Pd3B2 in R-3c
functional: r²SCAN
magnetic moment: 0.00 Bohr magnetons per atom

Sr5Te2S3 in R-3m
functional: HSE
computed direct band gap: 2.83 eV
computed energy gap including spin-orbit interaction: 1.75 eV

ZrNiGa23Al8Sb32 in Cm
functional: r2SCAN+rVV10
ρ: 5.27 g/cc
energy relative to the most stable decomposition products: 74 meV atom⁻¹
crystal binding energy relative to isolated atoms: 3.25 eV atom⁻¹
Fermi-level density of states: 0.06 per eV per atom

Ca4Pd4GeSb in C2/m
functional: r²SCAN
ρ: 5.92 g/cc
energy relative to the most stable decomposition products: 44 meV atom⁻¹
crystal binding energy relative to isolated atoms: 3.97 eV atom⁻¹
Fermi-level density of states: 0.32 per eV per atom

Cs2MgGeTe4(1 1 0) slab in I-42m
functional: HSE06, as a correction to r2SCAN+rVV10
ionisation potential at the HSE06 level: 3.40 eV
HSE06 electron affinity of the most stable surface: 1.88 eV

Al8NbMo3N16H8 in P63/mmc
functional: GGA-PBEsol
average volume per atom: 9.5 Å3/atom

BaCa4Te5 in R-3m
functional: r2SCAN+rVV10
average volume per atom: 34.0 Å3/atom

Ge3MoTe3O2F16 in C2
functional: r²SCAN
ε_∞ (r2SCAN): 3.11